{"formula": "thermal ALD of Rh on Rh(111) from Rh(acac)(CO)2, then H2O", "case": "doses: 10 Pa for 2 s then 100 Pa for 10 s, with 5 s purges, acac: acetylacetonate", "xc": "a mean-field microkinetic model on optB88-vdW//rev-vdW-DF2 (worse than guessing on published processes)", "remark": "this model missed its lab check; the model has no sink for the precursor's carbon, so any that stays limits growth; saturation is unsure, as dense layers rebuild the surface; no growth of Rh, with solid C favoured; that may be false, as this functional puts deposition too far uphill; not yet steady", "net Rh loading per cycle at T = 100 °C [atoms/nm²]": 0.00}